{"compound": "gas-phase dissociation InMe(NiPr2) → In(NiPr2) + CH3", "method": "PBE0-D3(BJ)//ωB97X-D3(BJ)", "remark": "not checked against measurements", "bond dissociation energy at 0 K [eV]": 0.74}
{"compound": "amorphous In-Ga-Zn-O (In:Ga:Zn = 1:3:6)", "system": "O atom (bonded to 2 Ga; 3.89 Å from the defect) at an O vacancy (charge +2; the missing O was bonded to 1 Ga and 2 Zn; nearest metals Ga at 1.8 Å, Zn at 2.6 Å, Zn at 3.0 Å, Zn at 3.3 Å and Zn at 3.5 Å)", "method": "HSE06 on r²SCAN geometries", "remark": "such values missed their lab check; a learned potential made the glass; includes a lasting rearrangement of the glass", "quadrupole coupling C_Q of ¹⁷O [MHz]": -5.46}
{"compound": "solution equilibrium [La(H2O)9]^3+ + NH3 <=> [La(NH3)(H2O)7]^3+ + 2 H2O with water as the solvent", "method": "LC-ωPBE-D3(BJ)/SMD//B3LYP-D4 with no outer waters", "remark": "the same calculation in ωB97M-V/SMD missed its lab check; the method's mean absolute error on like measurements is 8.8 log units", "log10 of the binding constant at 25 °C": 1.2}
{"compound": "otherwise clean GaN(10-10)", "system": "band of the Ga-H stretch of GaH bonded to three N (one mode per cell) at the reacting site before the step H* + H* → H2(g) (at two bonded surface atoms (Ga-H and N-H)), cell area 1.3 nm²", "method": "r²SCAN+rVV10", "harmonic wavenumber [cm-1]": 1985, "anharmonic wavenumber (Morse estimate) [cm-1]": 1914, "harmonic wavenumber with D in place of H [cm-1]": 1413}
{"compound": "amorphous SiO2 with 4.1 OH per nm²", "system": "band of the antisymmetric Si-Cl stretch of Cl bonded to Si (mixed with the skeletal bend at Si bonded to three Cl and O; the lower in wavenumber of 2 such; one mode per cell) at the reacting site after the step O-H* + SiCl4 → O-SiCl3* + HCl, 1.5 nm² cell", "method": "PBEsol", "remark": "not checked against measurements; one small patch, and a learned potential made the glass; the product may have lower forms; rough, from few k-points", "infrared intensity (per cell, summed over both in-plane directions) [km/mol]": 92}
{"compound": "amorphous InGaZnO4 cooled from the melt at 3 K/ps", "system": "O atom (bonded to 2 Ga and 1 Zn; 2.80 Å from the defect) at interstitial H (charge -1; as H on metal; nearest metals In at 1.7 Å, Zn at 2.5 Å, Ga at 2.7 Å, Ga at 2.7 Å and Ga at 3.6 Å)", "method": "r2SCAN", "remark": "not checked against measurements; a learned potential made the glass; usually not the lowest form at this charge; includes a lasting rearrangement of the glass; without the cell's charged background, about 0.2 eV higher per unit of positive charge; with the core hole its sign may differ", "initial-state O 1s binding-energy shift (relative to its element's mean in the defect-free film) [eV]": -0.08, "initial-state O 1s binding-energy shift (relative to the same atom without the defect) [eV]": -0.04}
{"compound": "one Rh atom on free-standing monolayer h-BN with a single B vacancy, at 4% biaxial tension", "method": "rev-vdW-DF2 on r²SCAN+rVV10 geometries", "remark": "the same calculation in r2SCAN+rVV10 missed its lab check", "binding energy (at its deepest site, against the free atom, positive if bound) [eV]": 9.10, "energy relative to the free atom (at the transition state for passing through) [eV]": -7.63, "energy relative to an adatom on the pristine sheet (at its deepest site) [eV]": -7.48, "energy relative to an adatom on the pristine sheet (at the transition state for passing through) [eV]": -6.01}
{"compound": "gas-phase dissociation Mo(allyl)⁻ → Mo + allyl⁻", "method": "ωB97M-V//ωB97X-D3(BJ)", "remark": "not checked against measurements; a ground state's spin is unsure", "dissociation energy at 0 K [eV]": 1.85}
{"compound": "bixbyite In2O3", "space_group": "Ia-3", "system": "Sc on In's site, on the 24d site with 6 O neighbours at a mean 2.19 Å", "method": "r2SCAN", "distance from the Sc atom to its nearest neighbour, O (charge 0) [Å]": 2.09, "displacement of the Sc atom from the lattice site (charge 0) [Å]": 0.00}
{"compound": "amorphous In-Ga-Zn-O (In:Ga:Zn = 4:2:3)", "system": "Ga atom (neighbours O at 1.80, 1.80 and 1.86 Å; nearest metal Ga at 3.04 Å; 1.74 Å from the defect) at an O vacancy (charge +1; the missing O was bonded to 2 In and 1 Ga; nearest metals Ga at 1.7 Å, In at 2.0 Å, In at 2.1 Å, In at 3.1 Å and Ga at 3.2 Å)", "method": "r2SCAN", "remark": "not checked against measurements; a learned potential made the glass; this method's Ga and In couplings were 30 to 70% too small in two measured radicals; the isotropic part lacks core polarization; this form is never the stable one in HSE06", "isotropic ⁶⁹Ga hyperfine coupling [MHz]": 577, "principal ⁶⁹Ga hyperfine value (smallest in size) [MHz]": 544, "principal ⁶⁹Ga hyperfine value (middle in size) [MHz]": 546, "principal ⁶⁹Ga hyperfine value (largest in size) [MHz]": 640}
{"compound": "decomposition of adsorbed Al(C2H5)F to adsorbed AlF and adsorbed C2H5 on Al/Co-terminated CoAl(110)", "method": "harmonic transition-state theory on RPBE//rev-vdW-DF2", "log10 of the forward rate constant in s⁻¹ (200 °C)": 7.6, "log10 of the forward rate constant in s⁻¹ (300 °C)": 8.4, "log10 of the forward rate constant in s⁻¹ (400 °C)": 8.9, "log10 of the backward rate constant in s⁻¹ (300 °C, per site at unit coverages)": 8.4}
{"compound": "substitutional S on the Si site 3.5 Å below the Ni-terminated δ-Ni2Si(100) surface", "system": "shortest axis b, longest axis c", "method": "rev-vdW-DF2", "remark": "this method missed its lab check on pure metals; the clean slab may be magnetic", "substitution energy (S taken from gaseous H2S minus H2, Si returned to solid Si) [eV]": 1.42}